With DFT (PBEsol), we obtain for cubic Ba2ClNaO6 [Fm-3m, #225] (remark: doubtful) a mean electronic relative permittivity of 4.004 and a long-wavelength refractive index (mean over directions) of 2.001.
With DFT (PBEsol), we obtain for trigonal CdSe3Zn2 [P3m1, #156] (cell parameters taken from CdZn2S3) (remark: doubtful) a mean electronic relative permittivity of 7.483 and a long-wavelength refractive index (mean over directions) of 2.736.
With EV93, we obtain for trigonal Cd3Mg3Se4Te2 [P3m1, #156] (remark: doubtful) a mean electronic relative permittivity of 5.523 and a long-wavelength refractive index (mean over directions) of 2.350.
Calculations on tetragonal Al2CuPSe2 [I-4m2, #119] with DFT (PBEsol) (remark: doubtful) yield a mean electronic relative permittivity of 8.289 and a long-wavelength refractive index (mean over directions) of 2.879.
With DFT (PBEsol), we obtain for CaTiCl6 [R-3m] a mean electronic relative permittivity of 2.611, a long-wavelength refractive index (mean over directions) of 1.616 and a birefringence (extraordinary less ordinary index) of 0.206.
With N12, we obtain for trigonal zirconium tungstate [P-3m1, #164] a mean electronic relative permittivity of 3.531, a long-wavelength refractive index (mean over directions) of 1.879 and a birefringence (extraordinary less ordinary index) of -0.124.
With r²SCAN+D3(BJ)-ATM, we obtain for K2TaNbO6 [Cm] a mean electronic relative permittivity of 4.887 and a long-wavelength refractive index (mean over directions) of 2.211. In the lab, KTa0.5Nb0.5O3 (alloy) shows a refractive index of 2.275 (film, at 488 nm).
With DFT (PBEsol), we obtain for orthorhombic AsAuCs2 [Cmcm, #63] (remark: doubtful) a mean electronic relative permittivity of 7.571 and a long-wavelength refractive index (mean over directions) of 2.752.
Calculations on orthorhombic BaClSe [Immm, #71] with HLE16 yield a mean electronic relative permittivity of 3.068 and a long-wavelength refractive index (mean over directions) of 1.752.
Calculations on monoclinic GaK3P2 [C2/c, #15] with DFT (PBEsol) yield a mean electronic relative permittivity of 4.431 and a long-wavelength refractive index (mean over directions) of 2.105.
With DFT (PBEsol), we obtain for cubic BaNaSbZn [F-43m, #216] (remark: doubtful) a mean electronic relative permittivity of 23.62 and a long-wavelength refractive index (mean over directions) of 4.861.
Calculations on α-lithium nitride (+1% equibiaxial strain in (0001)) with AM05 (remark: doubtful) yield a mean electronic relative permittivity of 5.948 and a long-wavelength refractive index (mean over directions) of 2.439. When unstrained Li3N (P6/mmm) is measured, the refractive index is 2.12 (at 589 nm).
Calculations on tetragonal ordered Hg0.4Zn0.6S0.8Se0.2 [I-4m2, #119] with DFT (PBEsol) (remark: doubtful) yield a mean electronic relative permittivity of 8.830 and a long-wavelength refractive index (mean over directions) of 2.972.
With DFT (PBEsol), we obtain for tetragonal AlAuO4Si [I-4, #82] (remark: doubtful) a mean electronic relative permittivity of 3.687 and a long-wavelength refractive index (mean over directions) of 1.920.
With DFT (PBEsol), we obtain for cubic IrNbPb [F-43m, #216] (remark: doubtful) a mean electronic relative permittivity of 24.23 and a long-wavelength refractive index (mean over directions) of 4.923.
Calculations on trigonal O2PbSr [P-3m1, #164] with DFT (PBEsol) (remark: doubtful) yield a mean electronic relative permittivity of 7.270 and a long-wavelength refractive index (mean over directions) of 2.696.
With DFT (PBEsol), we obtain for orthorhombic ordered YSc0.5In0.5N2 [Cmmm, #65] (remark: doubtful) a mean electronic relative permittivity of 10.41 and a long-wavelength refractive index (mean over directions) of 3.226.
Calculations on orthorhombic zinc metasilicate [Ibam, #72] (uniaxial [001] strain of +2%) with AM05 yield a mean electronic relative permittivity of 2.686 and a long-wavelength refractive index (mean over directions) of 1.639. When unstrained ZnSiO3 (amorphous) is measured, the refractive index is 1.65 (at 589 nm).
With DFT (PBEsol), we obtain for MgZn2O3 [P3m1] (+2.4% uniaxial strain along [11-20]) (remark: doubtful) a mean electronic relative permittivity of 4.271 and a long-wavelength refractive index (mean over directions) of 2.067.
With AK13, we obtain for ScGaInBN4 [Pm] a mean electronic relative permittivity of 6.320 and a long-wavelength refractive index (mean over directions) of 2.514.
With DFT (PBEsol), we obtain for monoclinic CuGeS3Y [P21/m, #11] (remark: doubtful) a mean electronic relative permittivity of 9.358 and a long-wavelength refractive index (mean over directions) of 3.059.
With DFT (PBEsol), we obtain for tetragonal zinc metastannate [P4/mbm, #127] (remark: doubtful) a mean electronic relative permittivity of 5.949 and a long-wavelength refractive index (mean over directions) of 2.439.
With DFT (PBEsol), we obtain for cubic AlCoLiNb [F-43m, #216] (remark: doubtful) a mean electronic relative permittivity of 28.24 and a long-wavelength refractive index (mean over directions) of 5.314.
With DFT (PBEsol), we obtain for monoclinic GeS3Sr2 [C2/c, #15] a mean electronic relative permittivity of 6.773 and a long-wavelength refractive index (mean over directions) of 2.603.